## Hg3CdTe4 (No. 38)
r²SCANh results
energy of mixing from CdTe and HgTe in the P42/mnm structure: 2.306 meV/atom